{"compound": "CpH adsorbed on Si-terminated NbSi2(10-12)", "method": "rev-vdW-DF2", "zero-point energy change on adsorption (ΔZPE) [eV]": 0.05, "adsorbate net charge from Bader charge analysis [e]": -1.22, "work function shift on adsorption at 1 adsorbate per 1.53 nm² [eV]": -0.56, "largest harmonic frequency of the adsorbed species [cm^-1]": 3108}
{"compound": "interstitial O₂ in a-InGaZnO with In:Ga:Zn = 5:1:3", "system": "mean over sites beside voids, Fermi level at the conduction band minimum, against O2 gas", "method": "DFT-HSE06", "remark": "a learned potential made the glass; not checked against measurements, and a related check on crystals missed; without dispersion", "E^f (q = 0) [eV]": 1.14, "E^f (q = -1) [eV]": 0.63, "E^f (q = -2) [eV]": 0.59}
{"compound": "cubic Y2O3", "space_group": "Ia-3", "system": "Sn on Y's site, in its lowest form at each charge", "method": "DFT-HSE06", "remark": "not checked against measurements", "defect relaxation volume in charge state -1 at E_F = E_VBM [Å3]": 7.9, "ΔV_rel (q = -1, E_F = E_C) [Å3]": 3.3, "dE_f/dε_∥ ((001) biaxial strain, tension positive, charge state -1, E_F = E_VBM) [meV/%]": -75, "rate of change of the formation energy with uniaxial-stress tensile strain along [110], q = -1, Fermi energy at the valence band edge, lowest value over orientations [meV/%]": -34, "strain coefficient of the formation energy (tension positive) for uniaxial loading along [110] with free lateral relaxation, most positive over orientations, charge -1, Fermi level at E_V [meV/%]": -27}
{"compound": "bilayer of WSSe (Se-W-S from the bottom) on MoSSe (Se-Mo-S from the bottom) in AbA CbC stacking", "system": "sites lettered from the bottom, anions in capitals, strained to a common lattice", "method": "HSE06 on r2SCAN+rVV10 geometries", "remark": "not checked against measurements", "VB edge position at Γ relative to E_vac on the upper side [eV]": -6.159, "layer-projected weight of the valence band maximum (VBM) on layer 1 from the bottom [%]": 12, "layer-projected weight of the valence band maximum (VBM) on layer 2 from the bottom [%]": 88, "CBM at K vs. vacuum (top surface) [eV]": -5.071, "fraction of the CBM state localized on layer 1 from the bottom [%]": 100, "fraction of the CBM state localized on layer 2 from the bottom [%]": 0.00}
{"compound": "gas-phase dissociative electron attachment e⁻ + SiMe2F2 → SiMe2F⁻ + F", "method": "ωB97M-V//ωB97X-D3(BJ)", "remark": "not checked against measurements", "thermodynamic threshold (T = 0 K) [eV]": 5.82}
{"compound": "amorphous oxide with a metal composition of In:Ga:Zn = 1:3:2", "system": "O atom (bonded to 1 In and 2 Ga; 2.88 Å from the defect) at an O vacancy (charge +2; the missing O was bonded to 1 In, 1 Ga and 1 Zn; nearest metals Zn at 1.7 Å, Ga at 2.0 Å, In at 2.3 Å, Ga at 2.6 Å and Ga at 2.8 Å)", "method": "HSE06 on r2SCAN geometries", "remark": "such values missed their lab check; a learned potential made the glass", "C_Q (e²qQ/h) of ¹⁷O [MHz]": 4.52}
{"compound": "rock-salt YAs", "space_group": "Fm-3m", "system": "r2SCAN structure", "method": "PBEsol + Boltzmann transport with a constant mean free path", "remark": "the same calculation in r2SCAN missed its lab check; the mean Hall coefficient's sign depends on the scattering that is assumed", "weak-field ordinary Hall coefficient at 295 K [×10⁻¹⁰ m³/C]": -8.89}
{"compound": "gas-phase dissociative electron attachment e⁻ + 1-C4H8 → CH3CH2CHCH⁻ + H", "system": "parent molecule: 1-butene", "method": "r2SCAN-D4//ωB97X-D3(BJ)", "remark": "not checked against measurements", "thermodynamic threshold (T = 0 K) [eV]": 3.95}
{"compound": "Cu2O(100) with 5.6 bridging OH per nm² (a model of copper's native oxide)", "system": "full inhibitor layer of bis(dimethylamino)dimethylsilane (bound by SiMe2(NMe2)2 + H* → SiC4H12N* + C2H7N), 1.43 nm² cell, 1.4 molecules per nm²", "method": "r2SCAN+rVV10", "highest occupied level of the slab relative to vacuum [eV]": -3.71, "E_CBM − E_vac of the slab [eV]": -2.55}
{"compound": "amorphous SiO₂ containing one OH for every six silicon atoms (simulated as Si₃₆O₇₅H₆)", "system": "one N2 molecule, at one cell's bottleneck, centred 0.96 Å from the nearest atom of the undisturbed glass, closest contact N to H 2.12 Å", "method": "rev-vdW-DF2 on r2SCAN+rVV10 geometries", "remark": "not checked against measurements; the glass is a bond-switching model; the barrier is only a lower bound for its path", "percolation barrier for permeation through the glass, measured from the free gas [eV]": 0.79, "migration energy E_m (deepest site to the peak of the lowest-barrier path across the glass) [eV]": 0.99}
{"compound": "monoclinic ZrO₂", "system": "Te_O, on the O site with 4 Zr neighbours at a mean 2.21 Å, net spin 1 μB at charge +5 and 0 μB at charge +4, in a metastable form at charge +4", "method": "DFT-HSE06", "remark": "it has rearranged away from the named sites; one charge is never the lowest (negative U); an unsure charge correction; the host also self-traps holes; such barriers missed their lab check, and real ones can be far lower", "classical hole-capture energy barrier from the crossing of the configuration-coordinate curves, initial charge +4 [eV]": 0.07, "nonradiative hole capture barrier in the Marcus approximation, charge state +4 before capture [eV]": 0.05}
{"compound": "InH(NH₂)₂ → In(NH₂)₂ + H (gas phase)", "method": "ωB97M-V//ωB97X-D3(BJ)", "remark": "not checked against measurements", "bond dissociation energy D_0 [eV]": 3.08}
{"compound": "bare Ru(0001) surface", "system": "reaction Ru(tmm)(CO)3 → Ru(tmm)(CO)2* + CO* (Ru(tmm)(CO)3 = tricarbonyl(trimethylenemethane)ruthenium) at a full inhibitor layer of aniline (bound by aniline → C6H6N* + ½ H2; 1.9 per nm²), 1.57 nm² cell", "method": "optB88-vdW//r2SCAN+rVV10", "remark": "not checked against measurements", "energy of the transition state with respect to the separated reactants [eV]": -3.06, "E_TS − E_IS, with the adsorbed state as initial state (IS) [eV]": 0.13, "change in transition-state energy on inhibition, inhibited minus uninhibited, most favourable site on each surface [eV]": 0.09, "ΔE, separated reactants → adsorbed products [eV]": -3.37}
{"compound": "CF₂Cl₂⁺ → Cl⁺ + CF₂Cl in the gas phase", "method": "ωB97M-V//ωB97X-D3(BJ)", "remark": "not checked against measurements", "ΔE_diss(0 K) [eV]": 4.90}
{"compound": "aqueous conversion of [Au(HSO4)(OH)(H2O)2]⁺ (square planar, singlet, ligand bound by 1 sulfuryl O, protonated at sulfuryl O) to [Au(SO4)(H2O)2]⁺ (square planar, singlet, ligand bound by 2 sulfuryl O)", "system": "balanced by liquid water; ligand, in any protonation state: sulfate", "method": "ωB97M-V/SMD//B3LYP-D4 with no outer waters", "remark": "not checked against measurements", "standard Gibbs free energy change at 25 °C [kJ mol⁻¹]": 8.9}
{"compound": "Se-doped β-Ga₂O₃ (C2/m, 2.78% of O sites substituted, 1.6×10²¹ cm⁻³)", "system": "periodic array of neutral dopants, site beside 3 Ga (1 of them tetrahedral), at the undoped r2SCAN lattice, no spin-orbit coupling", "method": "DFT-r2SCAN", "remark": "the same calculation in HSE06 missed its lab check; other states lie between the host-like edges", "theoretical bandgap shift upon doping, measured between the host-like band edges [eV]": 0.263}